Zn0.1875Cd0.8125Te/Cd0.5Mg0.5Te on Zn0.125Cd0.875Te(001); HSE06 with spin–orbit coupling; electron barrier from the first layer into the second 0.421 eV; hole barrier from the first layer into the second 0.336 eV; theoretical first layer's gap 1.33 eV; theoretical second layer's gap 2.09 eV
ZnCdSe (6.25% Zn)/Zn0.5Mg0.5Se0.375Te0.625 interface on a (001) MgSe0.6875Te0.3125 substrate; HSE06 with spin–orbit coupling; electron barrier from the first layer into the second 1.11 eV; hole barrier from the first layer into the second -0.244 eV; theoretical first layer's gap 1.41 eV; theoretical second layer's gap 2.28 eV
GaAsSb (50% Sb)/InAlAs (25% In) interface on a (001) InP substrate; HSE06 with spin–orbit coupling; electron barrier from the first layer into the second 0.301 eV; hole barrier from the first layer into the second 0.711 eV; theoretical first layer's gap 0.741 eV; theoretical second layer's gap 1.75 eV
AlGaN (18.75% Al)/AlGaN (87.5% Al) interface on a (0001) Al0.1875Ga0.8125N substrate; HSE06 with spin–orbit coupling; electron barrier from the first layer into the second 0.906 eV; theoretical first layer's gap 3.60 eV; theoretical second layer's gap 4.90 eV
In0.25Ga0.75Sb/Al0.125Ga0.875Sb on GaSb(001); HSE06 with spin–orbit coupling; electron barrier from the first layer into the second 0.179 eV; hole barrier from the first layer into the second 0.138 eV; theoretical first layer's gap 0.400 eV; theoretical second layer's gap 0.716 eV
β-Al0.75In0.25GaO3/β-Al1.25In0.5Ga0.25O3 interface on a (−201) β-Al1.25In0.5Ga0.25O3 substrate; a dielectric-dependent hybrid with spin–orbit coupling; electron barrier from the first layer into the second 0.171 eV; theoretical first layer's gap 5.44 eV; theoretical second layer's gap 5.59 eV
AlGaN (62.5% Al)/InGaN (6.25% In) interface on a (0001) Al0.625Ga0.375N substrate; HSE06 with spin–orbit coupling; electron barrier from the first layer into the second -0.964 eV; theoretical first layer's gap 4.61 eV; theoretical second layer's gap 3.00 eV
InAs/In0.1875Al0.8125As0.8125Sb0.1875 interface on a (001) InP substrate; HSE06 with spin–orbit coupling; electron barrier from the first layer into the second 1.04 eV; hole barrier from the first layer into the second 0.334 eV; theoretical first layer's gap 0.319 eV; theoretical second layer's gap 1.69 eV
In0.3125Ga0.6875As/Al0.625Ga0.375As0.5Sb0.5 on In0.5625Al0.4375As(001); HSE06 with spin–orbit coupling; electron barrier from the first layer into the second 1.01 eV; hole barrier from the first layer into the second -0.00539 eV; theoretical first layer's gap 0.551 eV; theoretical second layer's gap 1.55 eV
GaAs0.0625Sb0.9375/AlAs on In0.875Ga0.125As0.1875P0.8125(110); HSE06 with spin–orbit coupling; electron barrier from the first layer into the second 0.0743 eV; hole barrier from the first layer into the second 1.36 eV; theoretical first layer's gap 0.390 eV; theoretical second layer's gap 1.82 eV
In0.375Ga0.625As0.3125P0.6875/AlAsP (68.75% P) interface on a (001) GaAs substrate; HSE06 with spin–orbit coupling; electron barrier from the first layer into the second -0.237 eV; hole barrier from the first layer into the second 0.506 eV; theoretical first layer's gap 1.61 eV; theoretical second layer's gap 1.88 eV
In0.625Al0.1875Ga0.1875As/InGaP (68.75% In) interface on a (001) InP substrate; HSE06 with spin–orbit coupling; electron barrier from the first layer into the second 0.246 eV; hole barrier from the first layer into the second 0.227 eV; theoretical first layer's gap 0.856 eV; theoretical second layer's gap 1.33 eV
SiGe (15.625% Ge)/Si0.71875Ge0.21875Sn0.0625 interface on a (001) Si0.75Ge0.25 substrate; HSE06 with spin–orbit coupling; electron barrier from the first layer into the second 0.0892 eV; hole barrier from the first layer into the second -0.256 eV; theoretical first layer's gap 1.01 eV; theoretical second layer's gap 0.842 eV
ZnCdSe (50% Zn)/ZnMgSe (25% Zn) interface on a (001) InP substrate; HSE06 with spin–orbit coupling; electron barrier from the first layer into the second 0.738 eV; hole barrier from the first layer into the second 0.620 eV; theoretical first layer's gap 1.75 eV; theoretical second layer's gap 3.11 eV
InAs/In0.1875Al0.5625Ga0.25As0.375Sb0.625 interface on a (001) InP substrate; HSE06 with spin–orbit coupling; electron barrier from the first layer into the second 1.19 eV; hole barrier from the first layer into the second -0.230 eV; theoretical first layer's gap 0.319 eV; theoretical second layer's gap 1.28 eV
GaAs0.375Sb0.625/In0.25Al0.75As0.875Sb0.125 on InP(001); HSE06 with spin–orbit coupling; electron barrier from the first layer into the second 0.269 eV; hole barrier from the first layer into the second 0.738 eV; theoretical first layer's gap 0.648 eV; theoretical second layer's gap 1.66 eV
Al0.0625Ga0.9375As0.5Sb0.5/In0.25Ga0.75As on InP(001); HSE06 with spin–orbit coupling; electron barrier from the first layer into the second -0.466 eV; hole barrier from the first layer into the second 0.250 eV; theoretical first layer's gap 0.824 eV; theoretical second layer's gap 0.609 eV
SiGe (84.375% Ge)/SiSn (12.5% Sn) interface on a (001) Si substrate; HSE06 with spin–orbit coupling; electron barrier from the first layer into the second -0.343 eV; hole barrier from the first layer into the second 0.391 eV; theoretical first layer's gap 0.552 eV; theoretical second layer's gap 0.600 eV
GaN/AlGaN (50% Al) interface on a (10−10) ZnO substrate; HSE06 with spin–orbit coupling; electron barrier from the first layer into the second 0.476 eV; theoretical first layer's gap 3.05 eV; theoretical second layer's gap 3.78 eV
In0.5Al0.3125Ga0.1875As/Al0.0625Ga0.9375As0.0625Sb0.9375 interface on a (001) InP substrate; HSE06 with spin–orbit coupling; electron barrier from the first layer into the second 0.574 eV; hole barrier from the first layer into the second -0.975 eV; theoretical first layer's gap 1.11 eV; theoretical second layer's gap 0.713 eV
In0.25Ga0.75As0.6875Sb0.3125/In0.0625Al0.625Ga0.3125As0.4375Sb0.5625 on InP(001); HSE06 with spin–orbit coupling; electron barrier from the first layer into the second 0.769 eV; hole barrier from the first layer into the second 0.127 eV; theoretical first layer's gap 0.550 eV; theoretical second layer's gap 1.45 eV
Ca0.5Pb0.5TiO3/YAl0.25In0.75O3 on LSAT(001); a dielectric-dependent hybrid with spin–orbit coupling (remark: this method failed a lab check: barrier for electrons); electron barrier from the first layer into the second 1.94 eV
Si0.4375Ge0.4375Sn0.125/Si interface on a (001) Si substrate; HSE06 with spin–orbit coupling; electron barrier from the first layer into the second -0.127 eV; hole barrier from the first layer into the second 0.893 eV; theoretical first layer's gap 0.356 eV; theoretical second layer's gap 1.12 eV
In0.25Ga0.75As0.75Sb0.25/Al0.5625Ga0.4375As0.25Sb0.75 interface on a (001) Al0.5625Ga0.4375As0.25Sb0.75 substrate; HSE06 with spin–orbit coupling; electron barrier from the first layer into the second 0.968 eV; hole barrier from the first layer into the second 0.114 eV; theoretical first layer's gap 0.256 eV; theoretical second layer's gap 1.34 eV
InAs/In0.25Al0.75As0.5Sb0.5 on InP(001); HSE06 with spin–orbit coupling; electron barrier from the first layer into the second 1.14 eV; hole barrier from the first layer into the second -0.0152 eV; theoretical first layer's gap 0.319 eV; theoretical second layer's gap 1.44 eV
In0.625Ga0.375Sb/In0.4375Al0.5625As0.5625Sb0.4375 on In0.25Al0.75Sb(001); HSE06 with spin–orbit coupling; electron barrier from the first layer into the second 0.159 eV; hole barrier from the first layer into the second 0.493 eV; theoretical first layer's gap 0.177 eV; theoretical second layer's gap 0.830 eV
InGaAs (81.25% In)/Al0.8125Ga0.1875As0.5625Sb0.4375 interface on a (001) InP substrate; HSE06 with spin–orbit coupling; electron barrier from the first layer into the second 1.02 eV; hole barrier from the first layer into the second 0.104 eV; theoretical first layer's gap 0.421 eV; theoretical second layer's gap 1.55 eV
Si0.125Ge0.875/Si0.84375Ge0.15625 on Si(001); HSE06 with spin–orbit coupling; electron barrier from the first layer into the second -0.286 eV; hole barrier from the first layer into the second 0.753 eV; theoretical first layer's gap 0.534 eV; theoretical second layer's gap 1.00 eV
Zn0.9375Cd0.0625S0.25Se0.75/AlP interface on a (110) GaAs0.5P0.5 substrate; HSE06 with spin–orbit coupling (remark: this method failed a lab check: barrier for electrons); electron barrier from the first layer into the second -0.154 eV
GaN/AlN interface on a (0001) AlN substrate; HSE06 with spin–orbit coupling; electron barrier from the first layer into the second 1.42 eV; theoretical first layer's gap 3.32 eV; theoretical second layer's gap 5.64 eV; vs experiment: the interface of GaN with AlN: conduction band offset = 2.1 eV (AlN's edge is the higher)
In0.25Ga0.75As0.3125P0.6875/In0.375Al0.625As0.125P0.875 interface on a (001) GaAs substrate; HSE06 with spin–orbit coupling; electron barrier from the first layer into the second -0.0563 eV; hole barrier from the first layer into the second 0.463 eV; theoretical first layer's gap 1.71 eV; theoretical second layer's gap 2.11 eV
In0.375Ga0.625As0.875Sb0.125/Al0.75Ga0.25As0.3125Sb0.6875 on InP(001); HSE06 with spin–orbit coupling; electron barrier from the first layer into the second 0.901 eV; hole barrier from the first layer into the second -0.110 eV; theoretical first layer's gap 0.502 eV; theoretical second layer's gap 1.29 eV